Calculated properties

orthorhombic RuP2 (101)/cubic InP (100) junction; r2SCAN+rVV10; shortest interatomic distance across the interface 2.11 Å; interfacial dipole shift -0.717 eV
cubic ZnS (110) with a tetragonal CsAuCl3 (112) overlayer; r2SCAN+rVV10 with HSE06 band edges; VBM of CsAuCl3 relative to ZnS -0.338 eV; CBM of CsAuCl3 relative to ZnS -2.90 eV
C2/m CuAl(001) on Fm-3m Fe3Al(110); r2SCAN+rVV10; work of separation 3.23 J/m^2; shortest interatomic distance across the interface 2.42 Å; interfacial contact potential -0.380 eV
Im-3m Ta(110) on R-3m RbTmS2(10-14); r2SCAN+rVV10; shortest interatomic distance across the interface 2.57 Å; interfacial dipole shift 2.91 eV
Pm-3m TiRu(110) on F-43m InP(110); r2SCAN+rVV10 with HSE06 band edges (remark: this method failed a lab check: a barrier's change between two metals on one substrate); n-type SBH -0.0303 eV; p-type SBH 1.41 eV
I4/mmm CaO2(001) on Pnma SrZnO2(100), fit 2; r2SCAN+rVV10 with HSE06 band edges; VBM of CaO2 relative to SrZnO2 -1.54 eV; CBM of CaO2 relative to SrZnO2 -0.290 eV
a-SiO2/a-HfO2 (Pb oxide layer); r²SCAN (remark: a learned potential made the glass); thickness added by the inserted layer 3.10 Å; relative energy per cation (crystalline oxide = 0) -0.447 eV
Pnnm Pd2B(010) on Pbcm PbO(100); r2SCAN+rVV10; shortest interatomic distance across the interface 2.83 Å; interfacial dipole shift 1.00 eV